DFT results

Within DFT (PBEsol), SrAlGaGe2 [I-4m2] is found to have an energy of formation of -0.34 eV/atom. KrCl2 [P42/mnm] was studied in vdW-DF3-opt2, where its energy of formation equals -0.08 eV/atom. ordered Mg$_{0.25}$Hg$_{0.5}$Zn$_{0.25}$S [I$\bar{4}$2m] was studied in PET-OMat-S (machine-learned potential), where its energy of formation equals -0.61 eV/atom. SiSe$_2$ [Pa$\bar{3}$] was studied in rev-vdW-DF2, where its energy of formation equals -0.02 eV/atom. Experiment gives SiSe2 (phase not stated) a formation enthalpy of -177.6 kJ/mol (single crystal, 298.15 K, fluorine combustion calorimetry). Within HSE06 hybrid DFT, InGa3Sb4 [Pmm2] is found to have an energy of formation of -0.23 eV/atom. TiNbAl$_4$ [F$\bar{4}$3m] was studied in DFT (PBEsol), where its energy of formation equals -0.31 eV/atom. AuP [Imma] was studied in OFR2, where its energy of formation equals -0.10 eV/atom. CdGa$_4$Bi$_4$Te [R3m] was studied in MACE-MPA-0 (machine-learned potential), where its energy of formation equals -0.08 eV/atom.